DFT results

rev-vdW-DF2 predicts that Ir grown pseudomorphically on Au(110) (remark: the same calculation in r2SCAN+rVV10 missed its lab check on wetting; two layers have merged into one denser, buckled layer) has a per-atom energy of added monolayer 3 with the unstrained bulk metal as zero of 0.51 eV.

rev-vdW-DF2 predicts that a coherently strained Ti film on bare cubic TaN(100) (remark: the same calculation in r2SCAN+rVV10 missed its lab check on wetting; a layer relaxed to another structure in this method; a soft, vacancy-free slab, unlike the real crystal; the slab's layers can slide, which moves energies by 0.2 eV) has a per-atom energy of added monolayer 3 with the unstrained bulk metal as zero of 0.14 eV.

RPBE predicts that pseudomorphic Mo on Rh(100) (remark: the same calculation in r2SCAN+rVV10 missed its lab check on wetting; a layer relaxed to another structure in this method) has a per-atom energy of added monolayer 3 with the unstrained bulk metal as zero of 0.41 eV.

rev-vdW-DF2 predicts that Ru grown pseudomorphically on Ag(110) (remark: the same calculation in r2SCAN+rVV10 missed its lab check on wetting; two layers have merged into one denser, buckled layer) has a per-atom energy of added monolayer 3 with the unstrained bulk metal as zero of 0.32 eV.

PBEsol gives Co grown pseudomorphically on V(110) (remark: the same calculation in r2SCAN+rVV10 missed its lab check on wetting; a layer relaxed to another structure in this method) a per-atom energy of added monolayer 3 with the unstrained bulk metal as zero of 0.19 eV.

rev-vdW-DF2 predicts that V grown pseudomorphically on Cu(110) (remark: the same calculation in r2SCAN+rVV10 missed its lab check on wetting; a layer relaxed to another structure in this method) has a per-atom energy of added monolayer 3 with the unstrained bulk metal as zero of 0.14 eV.

r2SCAN+rVV10 gives Al grown pseudomorphically on Pt(110) (remark: this method missed its lab check on wetting; the program warned about an electronic state; the slab's magnetism may be an artefact) a per-atom energy of added monolayer 3 with the unstrained bulk metal as zero of -0.33 eV.

PBEsol gives pseudomorphic Ru on bare cubic TaN(100) (remark: the same calculation in r2SCAN+rVV10 missed its lab check on wetting; a layer relaxed to another structure in this method; includes a change of the substrate itself; a form with a torn or sheared substrate is lower; a soft, vacancy-free slab, unlike the real crystal; the slab's layers can slide, which moves energies by 0.2 eV) a per-atom energy of added monolayer 3 with the unstrained bulk metal as zero of 0.13 eV.

RPBE gives Pt grown pseudomorphically on the clean TiN(100) surface (remark: the same calculation in r2SCAN+rVV10 missed its lab check on wetting) a per-atom energy of added monolayer 3 with the unstrained bulk metal as zero of 0.12 eV.

PBEsol gives Zr grown pseudomorphically on Ti(0001) (remark: the same calculation in r2SCAN+rVV10 missed its lab check on wetting; the slab's magnetism may be an artefact) a per-atom energy of added monolayer 3 with the unstrained bulk metal as zero of 0.12 eV.

PBEsol predicts that Cu grown pseudomorphically on Ni(100) (remark: the same calculation in r2SCAN+rVV10 missed its lab check on wetting; the program warned about an electronic state) has a per-atom energy of added monolayer 3 with the unstrained bulk metal as zero of 0.00 eV.